DFT results

- NbBiPb2O6 [Amm2], with the lattice vectors of Ba2BiNbO6: r2SCAN meta-GGA CBM effective mass 0.57 m_0
- Co2MgO3 [Cmc21]: r2SCAN meta-GGA (remark: doubtful) CBM effective mass 5.44 m_0
- MgZnO2 [R3m], -1.2% biaxial strain in the (0001) plane: r2SCAN+D3(BJ)-ATM CBM effective mass 0.28 m_0
- GaAl2YN4 [Cmmm]: DFT (PBE) (remark: doubtful) CBM effective mass 0.21 m_0
- lithium metatitanate [C2/c], (001) in-plane biaxial strain of -2.4%: DFT (PBE) CBM effective mass 0.99 m_0
- GeZnO2 [Pmc21]: WC (remark: doubtful) CBM effective mass 0.74 m_0
- AlGa2InO6 [R3], -1.5% uniaxial strain parallel to [0001]: r2SCAN meta-GGA CBM effective mass 0.28 m_0
- TiLi2TeO6 [R3]: DFT (PBEsol) CBM effective mass 0.95 m_0
- NaCl-type caesium iodide, +3% biaxial strain in (001), no Poisson relaxation: DFT (PBEsol) CBM effective mass 0.35 m_0 [experiment: unstrained CsI (CsCl type, Pm-3m): electron mass = 0.42 m_e (band mass, not polaron mass)]
- ordered PbS0.5Se0.5 [Amm2]: r2SCAN+rVV10 (remark: doubtful) CBM effective mass 0.18 m_0
- ordered Ge0.5Sn2.5N4 [Pm]: GLLB-SC CBM effective mass 0.14 m_0
- GeSi2N4 [Pm], (100) in-plane biaxial strain of -1.5%: DFT (PBE) CBM effective mass 0.41 m_0
- Sn2Zr2S7Se [P3m1], under 0.5 GPa: DFT (PBE) CBM effective mass 0.60 m_0
- SnGe6SeTe6 [Cm]: DFT (PBEsol) CBM effective mass 0.31 m_0
- KAgIn2S4 [I-4]: DFT-LDA CBM effective mass 0.15 m_0
- ordered Mg0.4Zn0.6O [I-4m2], +1.5% uniaxial strain parallel to [001]: DFT-LDA CBM effective mass 0.23 m_0